DFT results

crystal	space group	system	theory	remark	result
BuPO3H2 adsorbed on amorphous SiO2 with 4.1 F per nm²	-	molecular adsorbate, areal density 0.69 nm⁻²	ωB97M-V//r2SCAN+rVV10	not checked against measurements; one small patch, and a learned potential made the glass; the surface is metastable, as it has a lower form	E<sub>ads</sub> (negative for stable adsorption) -1.44 eV
the reaction AlCpI* → AlI* + (Cp)* on Al/Co-terminated CoAl(110)	-	-	rev-vdW-DF2	this method missed its lab check; the program warned about an electronic state	activation energy (E<sub>a</sub>) relative to the adsorbed reactant state 0.56 eV
gas-phase reaction e + SiH<sub>3</sub>(NC<sub>4</sub>H<sub>8</sub>) → NC<sub>4</sub>H<sub>8</sub>⁺ + SiH<sub>3</sub>⁻ + e (ion-pair formation, rearranged cation)	-	ligand: pyrrolidino	CCSD(T)//ωB97X-D3(BJ)	not checked against measurements	thermodynamic threshold energy at 0 K 7.64 eV
the reaction Mo(N(CH3)2)4* → Mo(N(CH3)2)3* + N(CH3)2* on Mo(110) precovered with 4.6 H per nm²	-	1.75 nm² cell	harmonic transition-state theory on r2SCAN+rVV10//rev-vdW-DF2	the same calculation in rev-vdW-DF2 missed its lab check on clean surfaces' barriers; may be too fast, as any rise to the separated fragments isn't counted	log10 k<sub>f</sub>(200 °C) in s⁻¹ 12.7; log10 k<sub>f</sub>(300 °C) in s⁻¹ 12.6; log10 k<sub>f</sub>(400 °C) in s⁻¹ 12.6; log10(s<sub>r</sub>) at 300 °C, with s<sub>r</sub> the reactive sticking coefficient without blocking by the layer 0.0
Si(100)-(2×1):H,OH with one of each on every dimer and all OH along the same edge of the row	-	Ru atom (in O3Ru; bonded to 3 O, and to Si of the surface) of reacted RuO4 (split into O2Ru (on Si) and 2 × O (on Si)), areal coverage of 0.85 per square nanometer	r2SCAN on r2SCAN+rVV10 geometries	other products may be lower; less sure, as electrons probably drifted into a level that the hole pulls down	final-state Bader charge of Ru, including the core-hole charge 0.21 e; ΔN<sub>Bader</sub> of the adsorbate (core-hole state minus ground state, overestimates charge transfer) 0.82
TS1 for Ga–P bond cleavage in Ga(OH)<sub>2</sub>(H<sub>2</sub>O)-PH<sub>2</sub> (GaP cluster model) by aqueous OH⁻	-	2 further explicit waters, etchant at 1 mol/L, hydrolysis; at this point: Ga-O forms and Ga-P breaks	ωB97M-V/SMD//B3LYP-D4	-	Wiberg bond index (WBI) for the Ga-P bond to the departing group 0.25; charge of the central Ga in Knizia's intrinsic atomic orbital scheme 1.27 e; leaving-phosphorus IAO charge -0.65 e; Wiberg bond index of the forming Ga–O bond 0.39
CHCC adspecies on the Al termination of Al<sub>3</sub>Ta(110)	-	-	RPBE//rev-vdW-DF2	the same calculation in rev-vdW-DF2 missed its lab check	formation energy (reference species: CH<sub>4</sub>(g), H<sub>2</sub>(g)) 4.87 eV
the gas-phase dissociation BF(OH)2 → BF(OH) + OH	-	-	B2GP-PLYP-D3(BJ)//ωB97X-D3(BJ)	not checked against measurements	bond strength (BDE, 0 K) 6.28 eV
GaN	-	point defect Sb<sub>N</sub>, total magnetic moment 1 μB for q = +1 and 0 μB for q = 0	DD-r2SCAN	such barriers missed their lab check, and real ones can be far lower	classical electron-capture energy barrier from the crossing of the configuration-coordinate curves, initial charge +1 1.57 eV; activation barrier for capture of an electron at charge +1, Marcus model 1.98 eV; E<sub>b</sub> (Marcus), hole capture, q = 0 0.22 eV
(Sc, Ta) co-doped rutile TiO<sub>2</sub> with 1 Sc and 1 Ta on Ti sites in 16 formula units	-	lowest arrangement found, stress-free, space group Fmm2, the ideal rutile cell's axes a ≤ b, single domain at 0 K and fixed strain	DFT (LDA)	the same calculation in r2SCAN+rVV10 missed its lab check; functionals disagree over twofold along one direction; functionals disagree on how polar it is; undoped rutile TiO2 comes out much too soft	mean static dielectric constant ε<sub>0</sub> 550; static dielectric tensor component ε<sub>aa</sub> 355; total (electronic + ionic) dielectric constant along b 355; static dielectric tensor component ε<sub>cc</sub> 940
gas-phase ion-pair formation e⁻ + GeH2(CF3) → GeH2⁺ (as loosely held pieces) + CF3⁻ + e⁻	-	-	r2SCAN-D4//ωB97X-D3(BJ)	not checked against measurements	thermodynamic threshold energy at 0 K 9.52 eV
gas-phase reaction HfH(OMe)3 → HfH(OMe)2 + OMe	-	-	a collision-limit estimate on CCSD(T)//PBE0-D3(BJ)	not checked against measurements	upper-bound log10 k(p→∞) at 200 °C, with k in s⁻¹ -39.4; upper-bound log10 k(p→∞) at 300 °C, with k in s⁻¹ -29.1; upper-bound log10 k(p→∞) at 400 °C, with k in s⁻¹ -21.9
amorphous InGaZnO4 (cooled at 3 K/ps)	-	O atom (bonded to 1 In, 1 Ga and 2 Zn at 1.88 to 2.27 Å), defect-free, quenched sample 8	r2SCAN with semicore states	such values missed their lab check; a learned potential made the glass; the sign means little, as η is near 1	C_Q(¹⁷O) -3.78 MHz
CsCl-type RhAl	-	(110)-oriented single crystal, current in the (110) plane at 90° to [001], completely diffuse boundary scattering at the surfaces	r2SCAN + a Boltzmann size-effect model	not checked against measurements; its bulk resistivity comes from a calculation that missed its lab check	electrical resistivity at T = 295 K for a square cross-section interconnect line with 5 nm width 41.7 μΩ cm; electrical resistivity at T = 295 K for a square cross-section interconnect line with 10 nm width 23.9 μΩ cm; electrical resistivity at T = 295 K for a square cross-section interconnect line with 20 nm width 14.4 μΩ cm
wurtzite CdS	P63mc	Si on S's site, with the pure elements as reservoirs	r2SCAN+rVV10 with HSE06 band edges	not checked against measurements	midgap formation energy 4.52 eV; defect charge state q (E<sub>F</sub> at midgap) 0.00 e
TiSi<sub>2</sub>	Fddd	F at a vacancy trap on the Si sublattice, 2 Ti and 1 Si around the F atom, energy to form the vacancy counted, F<sub>2</sub> gas as the F source, removed Si placed in a pure Si reservoir	PBEsol on rescaled r2SCAN geometries	not checked against measurements	solution energy E<sub>sol</sub> excluding zero-point energy -0.10 eV; solution energy E<sub>sol</sub> with r²SCAN ZPE -0.09 eV
Na<sub>2</sub>Si<sub>2</sub>O<sub>5</sub> in the amorphous state	-	reaction Si-O + H2O → Si-OH + H-O of one molecule with one Si-O bond, at one 1.56 Å bond picked as typical, with the attacked Si bonded to 4 O, and the leaving O to 1 Si and 3 Na at angles of 112°, 113° and 144° to the bond, with the molecule beside it, before it reacts	r2SCAN+rVV10	a learned potential made the glass; other bonds change too	Si–O distance for the scissile bond (attacked to departing atom) 1.56 angstrom; Si–O distance (attacked atom to the molecule's O) 4.91 angstrom; separation of the migrating hydrogen from the molecule-derived oxygen 0.98 angstrom; separation between the departing oxygen and the hydrogen being transferred 3.10 angstrom
CH<sub>3</sub>CHCH adspecies on the Si termination of Mo<sub>3</sub>Si(110)	-	-	r2SCAN+rVV10//rev-vdW-DF2	the same calculation in rev-vdW-DF2 missed its lab check	formation energy (reference species: CH<sub>4</sub>(g), H<sub>2</sub>(g)) 2.56 eV
hydrogen-terminated Si(001)-2×1 surface	-	reaction Si3H8(g) + H* → SiH3* + Si2H6(g) (exchange with a surface group; the molecule's Si atom gives one of its own H atoms to the leaving group, and takes the surface's) at a surface Ge atom next to Si, 2.36 nm² slab cell	HSE06-D3(BJ)//r2SCAN+rVV10	not checked against measurements	activation barrier from the adsorbed state 1.75 eV; ΔE<sub>TS</sub> with reactants at infinite separation as reference 1.12 eV; backward barrier from the adsorbed products 2.04 eV; overall kinetic barrier for reaction and desorption (largest cumulative climb between any state and a later one) 1.75 eV
Al(N(CH<sub>3</sub>)<sub>2</sub>)Cl<sub>2</sub> adsorbed on the aluminum-terminated (110) surface of γ-phase TiAl	-	-	RPBE//rev-vdW-DF2	the same calculation in rev-vdW-DF2 missed its lab check on binding energies	harmonic ΔG<sub>ads</sub> at 200 °C, 10 Pa 0.10 eV; harmonic ΔG<sub>ads</sub> at 300 °C, 10 Pa 0.38 eV; harmonic ΔG<sub>ads</sub> at 400 °C, 10 Pa 0.66 eV
amorphous Al2O3 on β-Ga2O3(-201)	-	Al atom (bonded to 4 O at 1.74 to 1.79 Å; 3.5 Å from the defect's centre; 3.7 Å into the amorphous Al2O3 from the interface) at an O vacancy (charge +2; 5.4 Å into the amorphous Al2O3 from the interface) in a stack	HSE06 ΔSCF	atoms' shifts narrowly missed their lab check; one small model of the interface; the glass has partly ordered; includes a wider rearrangement of the stack; atoms move off their sites; the frozen core made Al's shifts 12% off in test molecules	ΔBE (Al 2p, same atom, with defect minus without) 0.40 eV
gas-phase reaction MoHCp(CO)3 → MoHCp(CO)2 + CO	-	-	a collision-limit estimate on CCSD(T)//PBE0-D3(BJ) with Lindemann falloff	not checked against measurements; a ground state's spin is unsure	log10 of an upper bound on the rate constant in s⁻¹ at 300 °C, in 100 Pa of N<sub>2</sub> -1.2
alpha-RhBi<sub>2</sub>	-	r²SCAN geometry, b < a < c setting	r2SCAN + SOC + Boltzmann transport with a constant relaxation time	the same calculation in r2SCAN missed its lab check on Hall coefficients for a constant mean free path; its Fermi surface is small, so slight doping could change this greatly; so anisotropic that a polycrystal's value can lie far from the mean	ordinary ⟨R<sub>H</sub>⟩ (295 K, B → 0, orientation average) -58.0 ×10⁻¹⁰ m³/C
amorphous In-Ga-Zn-O (In:Ga:Zn = 10:1:1)	-	O atom (bonded to 3 In and 1 Zn; 3.39 Å from the defect) at an O vacancy holding one H (charge +1; as H on metal; the missing O was bonded to 3 In; nearest metals In at 1.9 Å, In at 2.2 Å, In at 2.8 Å, In at 3.3 Å and In at 3.6 Å)	HSE06 on r2SCAN geometries	such values missed their lab check; a learned potential made the glass	C_Q(¹⁷O) 3.89 MHz